AgNi5Zn6 (#65)
functional: DFT (r2SCAN)
unscreened plasma energy of the conduction electrons: 6.41 eV
unscreened plasma energy (minimum over polarisation directions): 5.50 eV
energy of the lowest plasmon mode: 10.90 eV
−ε1/ε2 at 633 nm: 0.55
solar absorptance of an opaque sample: 37 %
daylight transmittance of a 10 nm film: 36 %

IrPdZr2 (#11)
functional: DFT (r2SCAN)
unscreened plasma energy of the conduction electrons: 3.87 eV
unscreened plasma energy (minimum over polarisation directions): 3.33 eV
energy of the lowest plasmon mode: 12.81 eV
solar absorptance of an opaque sample: 43 %
daylight transmittance of a 10 nm film: 24 %
spectral width of the hyperbolic regime: 0.00 eV

Ag5Pd6Sn (#10)
functional: DFT (r2SCAN)
unscreened plasma energy of the conduction electrons: 5.09 eV
unscreened plasma energy (minimum over polarisation directions): 4.70 eV
−ε1/ε2 at 633 nm: 0.53
solar absorptance of an opaque sample: 35 %
daylight transmittance of a 10 nm film: 30 %
spectral width of the hyperbolic regime: 0.00 eV

AuCu6Ni2 (#166)
functional: DFT (r2SCAN)
unscreened plasma energy of the conduction electrons: 5.73 eV
unscreened plasma energy (minimum over polarisation directions): 5.16 eV
−ε1/ε2 at 633 nm: 0.48
solar absorptance of an opaque sample: 31 %
daylight transmittance of a 10 nm film: 22 %
spectral width of the hyperbolic regime: 0.00 eV

Y2RhIr3Ga4 (P-4m2)
functional: DFT (r2SCAN)
unscreened plasma energy of the conduction electrons: 4.14 eV
unscreened plasma energy (minimum over polarisation directions): 3.36 eV
energy of the lowest plasmon mode: 13.91 eV
−ε1/ε2 at 633 nm: 0.10
solar absorptance of an opaque sample: 41 %
daylight transmittance of a 10 nm film: 23 %

cesium-intercalated graphite (CsC8) (#180)
functional: DFT (r2SCAN)
unscreened plasma energy of the conduction electrons: 3.83 eV
unscreened plasma energy (minimum over polarisation directions): 0.69 eV
energy of the lowest plasmon mode: 2.39 eV
width of the transparency window above the plasmon: 0.66 eV
−ε1/ε2 at 633 nm: 1.6
solar absorptance of an opaque sample: 53 %
measured: CsC8 (phase not stated): plasma energy = 2 eV (single crystal, along c, approximate, effective Drude value, E parallel to c, polarized optical reflectance)

SrMo4O12 (Im-3m)
functional: r2SCAN+U
unscreened plasma energy of the conduction electrons: 4.22 eV
energy of the lowest plasmon mode: 1.72 eV
width of the transparency window above the plasmon: 0.97 eV
solar absorptance of an opaque sample: 51 %
daylight transmittance of a 10 nm film: 94 %
mean interband ε″ (800–2500 nm): 0.73

InPdTe (#216)
functional: DFT (r2SCAN)
unscreened plasma energy of the conduction electrons: 4.67 eV
energy of the lowest plasmon mode: 1.06 eV
width of the transparency window above the plasmon: 0.00 eV
solar absorptance of an opaque sample: 52 %
daylight transmittance of a 10 nm film: 17 %
mean interband ε″ (800–2500 nm): 2.2

Ca2CuGe4Zn3 (#115)
functional: DFT (r2SCAN)
unscreened plasma energy of the conduction electrons: 4.64 eV
unscreened plasma energy (minimum over polarisation directions): 2.54 eV
energy of the lowest plasmon mode: 14.36 eV
solar absorptance of an opaque sample: 41 %
daylight transmittance of a 10 nm film: 26 %
spectral width of the hyperbolic regime: 0.63 eV

N4TaY3 (#65)
functional: DFT (r2SCAN)
unscreened plasma energy of the conduction electrons: 5.18 eV
unscreened plasma energy (minimum over polarisation directions): 4.87 eV
energy of the lowest plasmon mode: 2.31 eV
width of the transparency window above the plasmon: 0.00 eV
−ε1/ε2 at 633 nm: 1.8
solar absorptance of an opaque sample: 39 %

AgAuZn3 (Pnma)
functional: DFT (r2SCAN)
unscreened plasma energy of the conduction electrons: 6.68 eV
unscreened plasma energy (minimum over polarisation directions): 6.19 eV
energy of the lowest plasmon mode: 10.31 eV
−ε1/ε2 at 633 nm: 1.2
solar absorptance of an opaque sample: 21 %
daylight transmittance of a 10 nm film: 23 %

AuBa2Ge3Zn4 (#115)
functional: DFT (r2SCAN)
unscreened plasma energy of the conduction electrons: 3.76 eV
unscreened plasma energy (minimum over polarisation directions): 2.40 eV
energy of the lowest plasmon mode: 11.60 eV
solar absorptance of an opaque sample: 44 %
daylight transmittance of a 10 nm film: 22 %
spectral width of the hyperbolic regime: 0.00 eV

BaNiZn11 (#12)
functional: DFT (r2SCAN)
unscreened plasma energy of the conduction electrons: 4.85 eV
unscreened plasma energy (minimum over polarisation directions): 4.30 eV
energy of the lowest plasmon mode: 11.57 eV
−ε1/ε2 at 633 nm: 0.37
solar absorptance of an opaque sample: 28 %
daylight transmittance of a 10 nm film: 15 %

GaIr (#12)
functional: DFT (r2SCAN)
unscreened plasma energy of the conduction electrons: 4.79 eV
unscreened plasma energy (minimum over polarisation directions): 3.15 eV
energy of the lowest plasmon mode: 21.08 eV
−ε1/ε2 at 633 nm: 0.06
solar absorptance of an opaque sample: 45 %
daylight transmittance of a 10 nm film: 26 %

B10Ce2Ni (#55)
functional: DFT (r2SCAN)
unscreened plasma energy of the conduction electrons: 2.46 eV
unscreened plasma energy (minimum over polarisation directions): 2.07 eV
energy of the lowest plasmon mode: 17.71 eV
solar absorptance of an opaque sample: 51 %
daylight transmittance of a 10 nm film: 35 %
spectral width of the hyperbolic regime: 0.00 eV

CuMnSb2 (#38)
functional: DFT (r2SCAN)
unscreened plasma energy of the conduction electrons: 6.85 eV
unscreened plasma energy (minimum over polarisation directions): 6.78 eV
energy of the lowest plasmon mode: 16.08 eV
−ε1/ε2 at 633 nm: 0.55
solar absorptance of an opaque sample: 31 %
daylight transmittance of a 10 nm film: 23 %

Ru3Rh (Pmm2)
functional: DFT (r2SCAN)
unscreened plasma energy of the conduction electrons: 7.62 eV
unscreened plasma energy (minimum over polarisation directions): 7.48 eV
energy of the lowest plasmon mode: 10.33 eV
−ε1/ε2 at 633 nm: 0.06
solar absorptance of an opaque sample: 26 %
daylight transmittance of a 10 nm film: 6 %

CoCuPtTi (#47)
functional: DFT (r2SCAN)
unscreened plasma energy of the conduction electrons: 2.73 eV
unscreened plasma energy (minimum over polarisation directions): 2.66 eV
solar absorptance of an opaque sample: 37 %
daylight transmittance of a 10 nm film: 10 %
spectral width of the hyperbolic regime: 0.00 eV
mean interband ε″ (800–2500 nm): 36

B2 AgZn
functional: DFT (r2SCAN)
unscreened plasma energy of the conduction electrons: 9.67 eV
−ε1/ε2 at 633 nm: 4.4
solar absorptance of an opaque sample: 17 %
daylight transmittance of a 10 nm film: 47 %
mean interband ε″ (800–2500 nm): 0.49

CuPd4Sc5 (#123)
functional: DFT (r2SCAN)
unscreened plasma energy of the conduction electrons: 5.71 eV
unscreened plasma energy (minimum over polarisation directions): 4.64 eV
energy of the lowest plasmon mode: 10.95 eV
−ε1/ε2 at 633 nm: 0.86
solar absorptance of an opaque sample: 37 %
daylight transmittance of a 10 nm film: 58 %

AgCaInZn (#216)
functional: DFT (r2SCAN)
unscreened plasma energy of the conduction electrons: 5.82 eV
energy of the lowest plasmon mode: 10.54 eV
−ε1/ε2 at 633 nm: 1.5
solar absorptance of an opaque sample: 29 %
daylight transmittance of a 10 nm film: 29 %
mean interband ε″ (800–2500 nm): 31

Ba3Ga4Pd4 (#217)
functional: DFT (r2SCAN)
unscreened plasma energy of the conduction electrons: 2.75 eV
energy of the lowest plasmon mode: 10.11 eV
−ε1/ε2 at 633 nm: 0.42
solar absorptance of an opaque sample: 42 %
daylight transmittance of a 10 nm film: 40 %
mean interband ε″ (800–2500 nm): 38

Fe3W (#123)
functional: DFT (r2SCAN)
unscreened plasma energy of the conduction electrons: 4.92 eV
energy of the lowest plasmon mode: 16.14 eV
−ε1/ε2 at 633 nm: 0.00
solar absorptance of an opaque sample: 39 %
daylight transmittance of a 10 nm film: 19 %
spectral width of the hyperbolic regime: 0.00 eV

AlBaNi2 (#59)
functional: DFT (r2SCAN)
unscreened plasma energy of the conduction electrons: 3.49 eV
unscreened plasma energy (minimum over polarisation directions): 1.51 eV
energy of the lowest plasmon mode: 10.04 eV
−ε1/ε2 at 633 nm: 0.09
solar absorptance of an opaque sample: 43 %
daylight transmittance of a 10 nm film: 30 %